When the initial uptake of TiCl4 with no inhibitor on bare Co(0001) versus amorphous TiO2 with 4.1 OH per nm² (precursor at 10 Pa) is calculated with transition-state theory on r²SCAN+rVV10 (no better than guessing on published processes) (remark: this method missed its lab check on sticking probabilities; first steps on ideal surfaces, not a film's selectivity; one patch of a glass that a learned potential made; this approach missed its lab check on selectivity; uptake on Co(0001) may be too high; uptake on TiO2 may be too high), the base-10 logarithm of the uptake rate on Co(0001) relative to TiO₂ at 150 °C is 0.0, the base-10 logarithm of the uptake rate on Co(0001) relative to TiO₂ at 250 °C is 0.0 and the base-10 logarithm of the uptake rate on Co(0001) relative to TiO₂ at 350 °C is 0.0.